An O atom (neighbours Ga at 1.90 Å (which has 4 O), Zn at 1.94 Å (4 O), Ga at 2.13 Å (5 O), Ga at 2.30 Å (4 O); 2.84 Å from the defect) at an O vacancy with one H 2.7 Å away (charge 0; as H on metal; the missing O was bonded to 1 In, 1 Ga and 2 Zn; the metals nearest to the vacant site are Ga at 1.7 Å, In at 2.0 Å, Zn at 2.8 Å, Zn at 3.0 Å and Zn at 3.0 Å) in amorphous oxide with a metal composition of In:Ga:Zn = 3:1:2 was studied in LAK on r2SCAN geometries (remark: a learned potential made the glass; it may ionize in a larger cell; this form is never the stable one in HSE06), where its net s spin on the atom (in its PAW sphere) equals 0.004 electrons and its net p spin on the atom (in its PAW sphere) equals 0.058 electrons.
Germanium incorporated on the gallium sublattice in ordered Ga0.25Al0.75P (P-43m, no. 215) (alloy with an ordered atomic arrangement) was studied in HSE (remark: this method missed its lab check on levels), where its zero phonon line (hole capture at charge 0) equals 2.13 eV, its relaxation energy (hole capture at charge 0) equals 0.14 eV, its mean phonon energy (hole capture at charge 0) equals 45 meV, its lower bound on the Huang Rhys factor (hole capture at charge 0) equals 3.0, its classical barrier to nonradiative capture (hole capture at charge 0) equals 7.25 eV and its emission peak if radiative (hole capture at charge 0) equals 1.99 eV.
A complex of a substitutional germanium impurity and a substitutional tellurium impurity in c-Si (charge +1, spin 1/2, about C3v symmetry, nucleus: Si with 4 Si at 2.35 to 2.36 Å, 10.06 Å from the atom with the most spin, mean of 3 alike) was studied in PBEsol on HSE06 geometries (remark: probably depends on the cell's size; sensitive to the k-mesh; the isotropic part lacks core polarization), where its isotropic ²⁹Si hyperfine coupling a equals -17.2 MHz and its axial ²⁹Si hyperfine coupling b (A∥ = a + 2b) equals -0.24 MHz.
gaseous SnH2Br (name: bromodihydridotin) was studied in G0W0@ωB97X-D3(BJ)//ωB97X-D3(BJ) (remark: not checked against measurements), where its binding energy of occupied level 7 (counted from the highest, with levels of like energy grouped) equals 12.3 eV, its binding energy of occupied level 8 (counted from the highest, with levels of like energy grouped) equals 12.7 eV, its binding energy of occupied level 9 (counted from the highest, with levels of like energy grouped) equals 16.4 eV, its binding energy of occupied level 10 (counted from the highest, with levels of like energy grouped) equals 17.0 eV and its binding energy of occupied level 11 (counted from the highest, with levels of like energy grouped) equals 23.8 eV.